First-principles data

Task: estimate the HSE06 result for the complex formed by a substitutional Al dopant and a substitutional Mg dopant in diamond (carbon) (charge 0, spin 1/2, about Cs symmetry, nucleus: Mg with 9 C at 1.82 to 2.09 Å and 1 Al at 2.16 Å, part of the defect, 3.59 Å from the atom with the most spin) (remark: the isotropic part lacks core polarization).
Answer: ²⁵Mg Fermi contact term a_iso 1.51 MHz and ²⁵Mg axial hyperfine parameter b (A∥ = a + 2b) -0.71 MHz

Q: What does harmonic transition-state theory on rev-vdW-DF2 give for the reaction Ni(CH3C(O)CHC(CH2)O)(acac)* → Ni(acac)* + CH3C(O)CHC(CH2)O* on Al-terminated NiAl(100) (acac: acetylacetonate) (remark: this method missed its lab check on barriers; the barrier may be far too high, as the path may not begin at the reactant's lowest pose)?
A: The log₁₀ of the forward rate constant k_f (s⁻¹) at 200 °C is 5.3, the log₁₀ of the forward rate constant k_f (s⁻¹) at 300 °C is 6.8, the log₁₀ of the forward rate constant k_f (s⁻¹) at 400 °C is 7.9 and the lg(k_rev/s⁻¹) at 300 °C, site-normalised, unit coverages is -2.8.

Q: What does HSE06 give for a regular Ge-Ge bond near the GeO2/Ge(001) interface with 2 H atoms added (at a depth of 1.1 Å in the Ge from interface 1) (remark: one site in one model; not checked against measurements)?
A: The E_b relative to 2 free H atoms (positive if bound), at fixed charge q = 0 is 4.04 eV, the E_bind (positive = bound) referenced to 2 H atoms in vacuum, E_F = (E_VBM + E_CBM)/2 of Ge is 4.04 eV and the energy released on binding 2 free H atoms, E_F = E_CBM of Ge is 4.04 eV.

Q: What does r2SCAN+rVV10 give for amorphous SiO2 with free OH (rearranged, 2.8 HCl adsorbed per nm²) (in-plane supercell area: 1.45 nm2) (remark: a rebuilt layer, which a real surface needn't reach; one patch of a glass that a learned potential made)?
A: The N_broken (back bonds, per cell) is 8.

Task: estimate the r2SCAN with a full core hole result for a random O atom in non-crystalline InGaZnO4 formed by cooling at 270 kelvin per picosecond (free of defects) (remark: such values missed their lab check; a learned potential made the glass).
Answer: centroid of the O K-edge X-ray absorption spectrum from 528 to 548 eV, broadened by 1 eV, aligned to the experimental peak of ZnO and averaged over the 5 O sites coordinated by 3 In and 1 Zn 538.20 eV, centroid of the O K-edge X-ray absorption spectrum from 528 to 548 eV, broadened by 1 eV, aligned to the experimental peak of ZnO and averaged over the 5 O sites coordinated by 1 In and 2 Ga 538.56 eV, centre of gravity of the oxygen K-edge absorption spectrum over 528–548 eV, with 1 eV broadening and calibration to the measured peak of ZnO, averaged across the 6 sites with 1 In, 1 Ga and 1 Zn as bonded neighbours 538.52 eV, centre of gravity of the oxygen K-edge absorption spectrum over 528–548 eV, with 1 eV broadening and calibration to the measured peak of ZnO, averaged across the 7 sites with 1 In, 1 Ga and 2 Zn as bonded neighbours 538.57 eV and centroid of the O K-edge X-ray absorption spectrum from 528 to 548 eV, broadened by 1 eV, aligned to the experimental peak of ZnO and averaged over the 5 O sites coordinated by 1 In and 3 Zn 538.53 eV

Q: What does RPBE give for aluminum arsenide (F-43m) (shear plane (111), shear direction [-1-12], remaining stresses zero)?
A: The true (Cauchy) shear stress when sheared by 1.4% is 0.47 GPa, the true (Cauchy) shear stress when sheared by 3.5% is 1.20 GPa, the true (Cauchy) shear stress when sheared by 7% is 2.51 GPa, the true (Cauchy) shear stress when sheared by 10.5% is 3.89 GPa, the true (Cauchy) shear stress when sheared by 14% is 5.33 GPa and the true (Cauchy) shear stress when sheared by 17.5% is 6.76 GPa.

Q: What does GGA-PBEsol give for oxygen diffusion along the Σ9 (221)[1-10] symmetric tilt grain boundary in bcc Mo (remark: the same calculation in r2SCAN missed its lab check)?
A: The O_i migration barrier, [1-10] direction is 1.47 eV and the O_i migration barrier, [11-4] direction is 1.96 eV.

Task: estimate the r2SCAN+rVV10//rev-vdW-DF2 result for solid Gd(C5H4SiMe3)3 (C5H4SiMe3 has SMILES C[Si](C)(C)c1cc[cH-]c1) (crystalline molecular solid, Pbca phase, Z = 8 per primitive cell) (remark: the same calculation in rev-vdW-DF2 missed its lab check on differences between like compounds).
Answer: static-lattice sublimation energy 154.5 kJ/mol and ΔH_sub(298 K) estimated as ΔE_static − 2RT 149.5 kJ/mol

Task: estimate the r2SCAN with half a core hole result for an O atom (neighbours Ga at 1.84 Å (which has 5 O), Ga at 1.98 Å (5 O), In at 2.07 Å (6 O)) in amorphous InGaO_x (In/Ga = 1/5) (melt-quench model no. 1, without defects, 1 eV smearing, energy calibration from the experimental ZnO peak position) (remark: not checked against measurements; a learned potential made the glass).
Answer: oxygen K-edge photoabsorption cross section at peak 1 of 3 1.05 Mb, absolute height of the 2nd of 3 peaks in the oxygen K-edge absorption spectrum 0.97 Mb and O K-edge XAS peak height (absolute cross section, 3rd of 3 peaks) 0.95 Mb

Task: estimate the r²SCAN result for an O atom (bonded to 1 In and 2 Ga; 2.87 Å from the defect) at an O vacancy holding one H (charge -1; as H on metal; the missing O was bonded to 1 In, 2 Ga and 1 Zn; nearest metals Zn at 2.1 Å, In at 2.2 Å, Ga at 2.2 Å, Ga at 2.8 Å and Zn at 3.1 Å) in a-InGaZnO (In:Ga:Zn = 1:4:1) (remark: such values missed their lab check; a learned potential made the glass; it may ionize in a larger cell; metals trap two of the electrons, and in HSE06 such forms are almost never as stable as charge +1).
Answer: ¹⁷O C_Q 3.67 MHz and asymmetry parameter η of the electric field gradient tensor 0.78

Q: What does r2SCAN+rVV10 on rev-vdW-DF2 geometries give for an ordered monolayer of the phosphonic acid C12H11O3P (R-PO(OH)2 → RPO3H* + ½ H2, R = biphenyl-4-yl) on bare Co(0001) (3.17 molecules per nm², 1 per cell) (remark: not checked against measurements; uncertain by about 0.2 μB)?
A: The Δμ_spin of the ferromagnetic slab (coated − uncoated) is 0.4 μB per molecule.

Q: What does r²SCAN give for an O atom (bonded to 1 Ga and 3 Zn; to 2 Ga and 3 Zn without the defect; 2.38 Å from the defect) at an O vacancy holding one H (charge -1; as H on metal; the missing O was bonded to 2 Ga and 2 Zn; nearest metals Ga at 1.6 Å, Ga at 2.1 Å, Zn at 2.4 Å, Zn at 3.3 Å and Zn at 3.4 Å) in amorphous GaZnO_x (Ga/Zn = 2/1) (remark: such values missed their lab check; a learned potential made the glass; metals trap two of the electrons; includes a lasting rearrangement of the glass)?
A: The ¹⁷O C_Q is -1.61 MHz and the asymmetry parameter η of the electric field gradient tensor is 0.40.

Task: estimate the r2SCAN molecular dynamics result for a recoiling Ga atom in GaP (F-43m) (bonded to 4 P, 144-atom cell at 0 K, kicked along [-1 0.15 0.55], 46° from pointing at a bonded neighbour, on a line that passes 1.1 Å from the P atom 4.4 Å ahead).
Answer: peak displacement of the struck atom (20.6 eV recoil) 5.40 Å, peak displacement of the struck atom (24.8 eV recoil) 5.91 Å, peak displacement of the struck atom (27.1 eV recoil) 6.65 Å and peak displacement of the struck atom (29.7 eV recoil) 7.13 Å

Q: What does DD-PBE0 on HSE06 geometries give for a Cr dopant on a Ti site in rutile titanium dioxide (charge -1, spin 3/2, about D2h symmetry, nucleus: Ti with 6 O at 1.93 to 2.02 Å, 3.54 Å from the atom with the most spin, mean of 4 alike)?
A: The Voronoi atomic spin population ρ is 0.012 electrons.

Q: What does PBEsol on HSE06 geometries give for the complex formed by a La dopant on a Zr site and a vacancy on the O sublattice in zircon-type ZrSiO4 (charge +2, spin 1/2, about C1 symmetry, nucleus: Zr with 8 O at 2.05 to 2.31 Å, 2.12 Å from the atom with the most spin) (remark: the defect's images may have set the spin's place; the isotropic part is numerically unsure by about 3 MHz; the isotropic part lacks core polarization)?
A: The isotropic component of the ⁹¹Zr hyperfine tensor is 7.69 MHz.

Task: estimate the PBEsol ΔSCF on r2SCAN+rVV10 geometries result for an Al atom (in C4H10AlO; bonded to O and C, and to 2 O of the surface) of the adsorbed product of the step O-AlEt2* + H2O2 → O-AlEt(OEt)* + H2O (earlier: AlEt3 monomer binds at O-H and loses Et as C2H6) on hydroxylated α-Al2O3(0001) surface with 15.3 bridging OH groups per nm² (at a coverage of 0.73/nm²) (remark: its lab check passed, but had no case like this; its calibration, in a metal, may not carry over; the product may have lower forms).
Answer: binding energy E_b of the aluminum 2p3/2 level with respect to the vacuum level of the surface without adsorbates (calibrated to one measured line) 77.27 eV